First-principles data

crystal	space group	case	theory	remark	specific surface energy [J m⁻²]
cubic boron arsenide	-	(1 1 0) face, 11.8 Å film	LAK	doubtful: it includes the strain energy of another functional's geometry	1.6
InAl₂B₂As₅	Cm, #8	(0 1 0) face, 3.8 Å film	r2SCAN+SOC	doubtful: it includes the strain energy of another functional's geometry	0.5
ScTaCo2Bi2	Pmn21	(100) surface, 4.3 Å film	HISS+SOC	doubtful: it includes the strain energy of another functional's geometry	1.5
lanthanum nickel silicide (La₂Ni₃Si₂)	C2/m, #12	(1 1 0) face, 10.4 Å film	HSE06	doubtful: it includes the strain energy of another functional's geometry	1.3
Sr₂Ti₂As₂OF₂	I4/mmm, #139	(1 0 0) face, 4.0 Å film	GGA-PBEsol	-	1.0
Ag₂AuIn intermetallic	P3m1, #156	(112̄0) face, 6.0 Å film	r²SCAN	-	0.6
HfTaCN	P3m1	(11-20) surface, 6.2 Å film	r2SCAN+D3(BJ)	-	3.6
scandium nickel carbide (ScNiC₂)	P4/nmm, #129	(1 0 0) face, 5.0 Å film	r²SCAN	-	2.2
YCuOSe	P4/nmm, #129	(1 0 0) face, 7.7 Å film	mBEEF	doubtful: it includes the strain energy of another functional's geometry	0.8
V2Sn	I4/mmm	(101) surface, 9.1 Å film	LDA	doubtful: it includes the strain energy of another functional's geometry	2.5
magnesium rhodium silicide (Mg₂RhSi)	P6₃/mmc, #194	(101̄0) face, 10.8 Å film	HISS	doubtful: it includes the strain energy of another functional's geometry	1.7
Na₅Cl₄Br	C2/m, #12	(1 1 0) face, 7.6 Å film	r²SCAN	-	0.4
Nb₈V₂Mo intermetallic	C2/m, #12	(1 0 0) face, 15.1 Å film	MACE-MPA-0 (machine-learned potential)	-	2.3
half-Heusler ScNiSb	-	(1 1 0) face, 12.8 Å film	LAK	doubtful: it includes the strain energy of another functional's geometry	1.4
BaAg₂Al₂ intermetallic	P4/nmm, #129	(1 0 0) face, 4.6 Å film	WC	doubtful: it includes the strain energy of another functional's geometry	0.9
SrLaAuSTe₂	Cmcm, #63	(0 1 0) face, 14.4 Å film	SevenNet-l3i5 (machine-learned potential)	-	0.4
lead cadmium sulfide (Pb₂CdS₃)	Immm, #71	(0 0 1) face, 12.1 Å film	r²SCAN	-	0.3
scandium tungsten antimonide (Sc₆WSb₂)	P6̄2m, #189	(101̄0) face, 6.5 Å film	GGA-PBEsol	-	1.1
Co₃PtNi₃ intermetallic	P6₃/m, #176	(0001) face, 6.1 Å film	HSE06	doubtful: it includes the strain energy of another functional's geometry	1.4
YPd₂Sn intermetallic	Fm3̄m, #225	(1 1 0) face, 9.5 Å film	HISS	doubtful: it includes the strain energy of another functional's geometry	1.1
Rh₂PtIn intermetallic	I4/mmm, #139	(1 0 0) face, 8.0 Å film	HSE06	doubtful: it includes the strain energy of another functional's geometry	1.7
scandium palladium phosphide (ScPdP)	Pnma, #62	(0 0 1) face, 11.2 Å film	GGA-PBEsol	-	2.0
Ca₅ZnPb₃ intermetallic	P6₃/mcm, #193	(101̄0) face, 8.1 Å film	PET-OMAD-S (machine-learned potential)	-	0.7
FeCo4	R-3m	(0001) surface, 4.0 Å film	SevenNet-l3i5 (machine-learned potential)	-	2.8